With rSCAN, we obtain for a 2D form of hexagonal germanium carbide (P6<sub>3</sub>/mmc) (3 layers) an electron affinity of 4.16 eV.
With SevenNet-l3i5 (machine-learned potential), we obtain for a neutral Co vacancy in ScZrCo4 (F-43m) (24-atom cell, from the pure elements) a defect formation energy of 1.72 eV.
Calculations on the (010) surface of Ge2Sb2Te5 (Cm) (6.0 Å film) with revPBE yield an electron affinity of 3.62 eV.
With PBEsol, we obtain for neutral P<sub>Hg</sub> in monoclinic HgP<sub>4</sub> (P2<sub>1</sub>/c) (40-atom cell) a net spin moment of the cell of 1 μB and a largest spin moment on one atom of 0.150 μB.
Calculations on In<sub>Al</sub> in L12 AlPt<sub>3</sub> (1 in 8) with PBE yield a density of states within about 0.4 eV of the Fermi level of 0.621 states/eV per atom.
With PBEsol+D3(BJ), we obtain for a 2D form of monoclinic SSeSn (C2/m) (2 layers) an electron affinity of 5.35 eV.
With RPBE, we obtain for O<sub>N</sub> (site 3 of 6) in trigonal AlGaN<sub>2</sub> (P3m1) (1 in 24) a theoretical widest gap near the Fermi level of 2.498 eV and a theoretical gap between filled and empty levels of 0.000 eV.
Calculations on the (100) surface of In5P2As2Sb (I-4m2) (4.3 Å film) with MACE-MPA-0+D3(BJ) (machine-learned potential) yield a surface energy of 0.59 J/m2.
Calculations on Al<sub>Sn</sub> (next to 3 Ge and 1 Si) in trigonal Ge<sub>3</sub>SiSn<sub>2</sub> (P3m1) (1 in 8) with LDA yield a substitution energy of -0.01 eV.
With PBE, we obtain for a neutral Al vacancy in InAlS3 (P63/mmc) (30-atom cell) (remark: doubtful) a net spin moment of the cell of 0.249 μB and a largest spin moment on one atom of 0.051 μB.
With LDA, we obtain for the (10-10) surface plane of trigonal CdPb<sub>2</sub>S<sub>2</sub>Se (P-3m1) (10.7 Å film) (remark: doubtful: it includes the strain energy of another functional's geometry) a surface energy of 0.64 J/m2.
With r2SCAN, we obtain for the (100) surface of Au9HgSn2 (C2) (8.8 Å film) (remark: doubtful: it includes the strain energy of another functional's geometry) a surface energy of 0.50 J/m2.
Calculations on hexagonal C<sub>2</sub>MoSi (P6<sub>3</sub>mc) with PBEsol yield a density of states within about 0.2 eV of the Fermi level of 0.351 states/eV per atom.
With r2SCAN+D3(BJ), we obtain for the (101) surface plane of tetragonal CuTh<sub>2</sub> (I4/mcm) (8.9 Å film) (remark: doubtful: it includes the strain energy of another functional's geometry) a surface energy of 1.54 J/m2.
With r2SCAN+rVV10, we obtain for Fe6Co5Ni (Cmmm) a net moment of 2.34 μB/atom.
With PW91, we obtain for Cd4ZnSe5 (Cm) a volume of 28.8 Å³/atom.
With r2SCAN, we obtain for monoclinic O<sub>3</sub>S<sub>5</sub>Zr<sub>4</sub> (Pm) a theoretical band gap of 1.07 eV.
With HSE06, we obtain for F<sub>O</sub> in rutile-type zirconium oxide (under +1% of biaxial strain in the (001) plane, 25% F) (remark: doubtful: the moment doesn't fit the electron count, so bands are partly filled on this k-mesh) a theoretical widest gap near the Fermi level of 4.473 eV, a theoretical gap between filled and empty levels of 0.000 eV, a net spin moment of the cell of 0.867 μB and a largest spin moment on one atom of 0.253 μB. As measured, ZrO2 (phase not stated) has a band gap of 5.8 eV (gate oxide).
Calculations on HfZrN2O (Cm) with PBE (remark: doubtful: it includes the strain energy of another functional's geometry) yield an energy of mixing from Hf2N2O and Zr2N2O in the Cm structure of -1.16 meV/atom.
Calculations on a 2D form of monoclinic Mo<sub>2</sub>S<sub>3</sub>Se (C2/m) (3 layers) with rev-vdW-DF2 (remark: doubtful) yield an ionization energy of 5.23 eV.
Calculations on monoclinic CdMg<sub>4</sub>O<sub>6</sub>Zn (Pm) with SevenNet-l3i5+D3(BJ) (machine-learned potential) yield an energy of formation of -2.26 eV/atom.
With PBEsol, we obtain for orthorhombic calcium orthostannate (Pbam) a theoretical band gap of 2.89 eV. Experimentally, it has a band gap of 5.05 eV.
With PBE+D3(BJ), we obtain for a 2D form of hexagonal SSeTi (P6<sub>3</sub>mc) (1 layer) a mean distance to the nearest neighbour of 2.456 Å, a height between the outermost atoms of 2.996 Å and a lattice constant a of 3.426 Å.
Calculations on iridium with PBE yield a density of states within about 0.2 eV of the Fermi level of 0.975 states/eV per atom and a mean Fermi velocity of 7.502 10⁵ m/s.